First-principles data

Crystal & Case & Functional & Remark & Result \\
\hline
aqueous-phase ligand substitution [La(C2H3O2)(H2O)8]²⁺ + C2H3O2⁻ → [La(C2H3O2)2(H2O)5]⁺ + 3 H2O & ligand, in any protonation state: acetate & ωB97M-V/SMD//B3LYP-D4 with no outer waters & this method missed its lab check; the method's mean absolute error on like measurements is 9.3 log units & log stability constant (log₁₀ K) at 25 °C 7.2; ΔG°_rxn(25 °C) -41.2 kJ mol⁻¹ \\
atomic H adsorbed on Si-terminated IrSi(011) (axes b < a < c) precovered with 8.9 I per nm² & A = 1.57 nm² & rev-vdW-DF2 & - & q_Bader(ads) -0.05 e; Δφ on adsorption -0.02 eV; top harmonic vibrational frequency of the adsorbed species 2141 cm^-1 \\
amorphous indium-zinc oxide (5:1 In:Zn) & O atom (neighbours In at 2.10 Å (which has 6 O), In at 2.11 Å (5 O), In at 2.14 Å (6 O); 2.56 Å from the defect) at an O vacancy holding two H (charge 0; as two H on metals; the missing O was bonded to 3 In; nearest metals In at 2.0 Å, In at 2.3 Å, In at 2.5 Å, Zn at 2.9 Å and In at 3.4 Å) & r2SCAN ΔSCF & not checked against measurements; a learned potential made the glass & oxygen 1s core-level binding energy minus its mean value in the film without defects -0.82 eV \\
gallium(III) phosphide & Vac_P–Si_Ga complex, charge -1, spin 1/2, about C1 symmetry, nucleus: Ga with 4 P at 2.36 to 2.37 Å, 3.99 Å from the atom with the most spin & HSE06 & a lower, rearranged state exists & spin density integrated over the atom's Voronoi cell 0.025 electrons; Ns↑ − Ns↓ in the atom's PAW sphere 0.008 electrons; p-projected spin magnetization within the atom's PAW sphere 0.012 electrons; d-projected spin magnetization within the atom's PAW sphere 0.003 electrons \\
non-crystalline In–Ga–Zn oxide with [In]:[Ga]:[Zn] = 2:3:1 & In atom (bonded to 5 O and 1 H; to 7 O without the defect; 1.92 Å from the defect) at an O vacancy holding one H (charge +1; as H on metal; the missing O was bonded to 2 In and 2 Ga; nearest metals In at 2.1 Å, Ga at 2.2 Å, Ga at 2.4 Å, In at 2.5 Å and Zn at 2.9 Å) & LAK on r2SCAN geometries & such values missed their lab check, which had only other elements; a learned potential made the glass & ¹¹⁵In quadrupole coupling C_Q (eQV_zz/h) -146 MHz \\
monoclinic zirconium oxide & Sb_Zr center, total magnetic moment 1 μB for q = 0 and 0 μB for q = -1 & r²SCAN & one charge is never the lowest (negative U) & ΔQ (0/-1) 2.07 amu^½ Å; max. atomic displacement, 0/-1 0.19 Å \\
polar orthorhombic (Pca21) ZrO2 with Ce on 6.25% of the cation sites & (001) film at +2% biaxial strain, one quasi-random Zr30Ce2O64 cell, uniform polarization reversal through the tetragonal structure & PBEsol & not checked against measurements; the tetragonal structure is no minimum here, so the path may pass by others & ferroelectric switching barrier 34.8 meV per formula unit; ΔE between final and initial polarization states, E_final − E_initial, with dopants kept on their original sites 2.4 meV per formula unit; c-axis spontaneous polarization, half the polarization change on switching 43.9 μC/cm2 \\
gas-phase insertion reaction of GeH2 with GeCl4 giving GeH2ClGeCl3 & - & transition-state theory with Eckart tunneling on ωB97M-V//ωB97X-D3(BJ) & this method missed its lab check on rates; overstated, as the saddle lies below the reactants; may be far slower at low pressure & log10 of the high-pressure-limit rate constant (cm³ molecule⁻¹ s⁻¹) at 100 °C -13.4; log10 of the high-pressure-limit rate constant (cm³ molecule⁻¹ s⁻¹) at 200 °C -13.4; log10 of the high-pressure-limit rate constant (cm³ molecule⁻¹ s⁻¹) at 300 °C -13.4; log10 of the high-pressure-limit rate constant (cm³ molecule⁻¹ s⁻¹) at 400 °C -13.4 \\
amorphous GeSe network & reaction Ge-Ge + HF → Ge-F + H-Ge of one molecule with one Ge-Ge bond, molecule next to the bond, unreacted, typical Ge–Ge bond of 2.5 Å (attacked Ge: 2 Se, 2 Ge, leaving Ge: 2 Se, 2 Ge at 92°, 99°, 144° to the bond) & r2SCAN+rVV10 & a learned potential made the glass & net atomic charge on the attacked Ge (Bader) 0.53 e; partial charge (Bader) on the leaving Ge 0.52 e; net atomic charge of the molecule's F from Bader analysis -0.80 e; AIM charge on the hydrogen atom being transferred 0.69 e \\
α-cristobalite SiO2(101) with 4.9 F per nm², after adding 4.9 HF per nm² & recoil ejection of HF from the surface, 0 K, 1.63 nm² cell, kick of HF as one unit along the outward surface normal, not covalently bound, F 1.21 Å beneath the topmost atom & r²SCAN & - & F-H bond distance internal to the group, pre-kick 0.99 Å; H-O distance at its nearest contact with the surface (before the kick) 1.46 Å; sum of Bader charges over the group's atoms prior to recoil -0.06 e; Bader charge on the kicked F atom before the kick -0.85 e \\
zircon-type hafnium orthosilicate & Fe_Hf center, lowest formation energy configuration for each q & DD-r2SCAN & the spin is unsure; not checked against measurements & acceptor level (0/1−) above Ev 1.36 eV; ∂(ε(0/-1) − E_VBM)/∂P -4 meV/GPa; pressure coefficient of the depth of the (0/-1) charge transition level below the conduction band edge 29 meV/GPa \\
initially clean Mo(110) surface with H at a coverage of 1.2 × 10¹⁴ cm⁻² & recoil ejection of H from the surface, T = 0 K, cell area A = 0.84 nm², E_recoil = 3.258 eV, outward and ⊥ surface, outermost H bound to 3 substrate Mo atoms, single trajectory & r2SCAN molecular dynamics & - & net upward shift of the hydrogen atom 2.21 fs into the trajectory 0.54 Å; net upward shift of the hydrogen atom 4.76 fs into the trajectory 1.07 Å; net upward shift of the hydrogen atom 7.48 fs into the trajectory 1.50 Å; net upward shift of the hydrogen atom 12.16 fs into the trajectory 2.02 Å; net upward shift of the hydrogen atom 18.98 fs into the trajectory 2.53 Å \\